First-principles data

We ran r²SCAN on BiGa₃B₄O₁₂ (R32) and found that its number of 6s electrons per bismuth atom in filled states is 1.9, its centroid of the occupied Bi 6s PDOS (E_VBM = 0) is -8.16 eV, its number of 6p electrons per bismuth atom in filled states is 1.2, its centroid of the occupied Bi 6p PDOS (E_VBM = 0) is -4.27 eV, its number of 4s electrons per gallium atom in filled states is 0.5 and its centroid of the occupied Ga 4s PDOS (E_VBM = 0) is -7.09 eV.
We ran r²SCAN + SOC on V3Cr2Co (P4/mmm) and found that its net spin magnetization is 0.06 T.
When C₁₄H₁₀F₂N₂O₂ (P2₁/c) is calculated with r²SCAN + SOC, the SOC-induced valence-band spin splitting is 0.00 meV, the spin-splitting parameter α of the valence band is 0.00 eV Å, the spin splitting of the conduction band is 0.00 meV and the CB spin-splitting coefficient α is 0.00 eV Å.
When PbTl₂O₄ (Fd3̄m) is calculated with HSE06, the computed band gap is 2.11 eV.
When FrCoS₂O₈ (P1̄) is calculated with r²SCAN+U, the atomic volume is 15.6 Å3/atom.
We ran r²SCAN on SnPt₂Pd₆ (C2/m) and found that its average Bader charge of Pd is -0.06 e, its average Bader charge of Pt is -0.35 e and its average Bader charge of Sn is 1.07 e.
We ran r²SCAN+rVV10 on PaZnBr₆ (C2/m) and found that its electron effective mass is 1.90 m₀.
When AuCuMn (I4mm) is calculated with r²SCAN, the first-neighbor distance r(Mn–Cu) is 2.64 Å and the first-neighbor distance r(Cu–Au) is 2.70 Å.
We ran r²SCAN on IrRhLa₃ (C2/m) and found that its first-neighbor distance r(La–Ir) is 2.83 Å and its first-neighbor distance r(La–Rh) is 2.86 Å.
When C12H12Br2CdN2 (C2/c) is calculated with r²SCAN+rVV10, the number of 2p electrons per carbon atom in filled states is 2.8, the centroid of the occupied C 2p PDOS (E_VBM = 0) is -4.80 eV, the number of 4p electrons per bromine atom in filled states is 5.7 and the centroid of the occupied Br 4p PDOS (E_VBM = 0) is -0.85 eV.
We ran r²SCAN+rVV10 on CoNiP₂S₆ (C2) and found that its G-modulus is 24.2 GPa, its Young's modulus is 60.2 GPa, its Poisson's ratio (μ) is 0.25, its calculated density is 3.30 g/cm3, its bulk modulus (K) is 29.7 GPa and its AU is 5.7.
We ran r²SCAN on Be₂ZnCl₆ (C2/c) and found that its Vzz at the Zn nucleus is -1.13 ×10²¹ V/m², its Zn quadrupolar asymmetry parameter ηQ is 0.25, its magnitude of CQ(Zn) is 3.34 MHz, its max. NQR freq. (Zn) is 0.991 MHz, its Vzz at the Be nucleus is 0.069 ×10²¹ V/m² and its Be quadrupolar asymmetry parameter ηQ is 0.97.
When C₁₅H₁₀AgN₅O₄ (P2₁) is calculated with r²SCAN+rVV10, the incompressibility is 17 GPa.
We ran HSE06 on Ta₂FeSe₅ (Cmcm) and found that its computed band gap is 0.00 eV.
When Ir₄La₂SbAs₃ (P4̄m2) is calculated with r²SCAN, the average Bader volume of La is 20.5 Å^3, the average Bader volume of Ir is 21.2 Å^3, the average Bader volume of Sb is 18.2 Å^3 and the average Bader volume of As is 16.8 Å^3.
We ran r²SCAN+rVV10 on Pd₃NiTe₈ (C2/m) and found that its 3d-projected local density of states at the Fermi level per eV per nickel atom is 0.62, its 4d-projected local density of states at the Fermi level per eV per palladium atom is 0.30, its 5s-projected local density of states at the Fermi level per eV per tellurium atom is 0.032 and its 5p-projected local density of states at the Fermi level per eV per tellurium atom is 0.46.